{"formula": "α-cristobalite SiO2(101) surface with 4.9 single silanol groups per nm²", "case": "band of the O-H stretch of weakly hydrogen-bonded OH bonded to Si (the higher in wavenumber of 2 such; one mode per cell) at the reacting site before the step O-HfI3* + H → O-HfI2* + HI (earlier: HfI4 binds at O-H and loses I as HI), lateral cell size 1.6 nm²", "xc": "r2SCAN+rVV10", "remark": "not checked against measurements", "surface-normal component of the infrared intensity per cell [km/mol]": 130}
{"formula": "TS1 for Si-Ge cleavage of Si(GeH3)(OH)2-GeH3 (SiGe cluster model) by aqueous F⁻", "case": "no further explicit waters, etchant at 1 mol/L, associative path; at this point: Si-F forms", "xc": "ωB97M-V/SMD//B3LYP-D4", "Wiberg index of the scissile Si–Ge bond to the leaving group": 0.89, "IAO partial charge of the central Si [e]": 1.20, "IAO partial charge of the leaving germanium atom [e]": 0.14, "Wiberg index for the partially formed Si-F bond": 0.14}